Calculated properties

When Ti on In's site next to a vacancy of In in bixbyite In2O3 (space group Ia-3) (charge -1, spin 1/2, on the In site with 6 O at a mean 2.18 Å and the In site with 6 O at a mean 2.19 Å, about C1 symmetry, nucleus: In with 6 O at 2.13 to 2.23 Å, 4.7 Å from the atom with the most spin) is calculated with HSE (remark: this charge is never the stable one; the sign means little, as η is near 1), the CQ(¹¹⁵In) is -111 MHz and the asymmetry parameter of the electric-field-gradient (EFG) tensor is 0.90.
We ran DD-PBE0 on HSE06 geometries on a Rh-for-Ga substitution (RhGa) in monoclinic InGaZnO4 (IGZO) (space group P2/m) (Ga and Zn ordered in rows, charge +1, spin 1/2, about Cs symmetry, nucleus: In with 6 O at 2.16 to 2.23 Å, 4.98 Å from the atom with the most spin, mean of 2 alike) and found that its CQ(¹¹⁵In) is 189 MHz and its integrated spin magnetization in the atom's Voronoi volume is 0.000 electrons.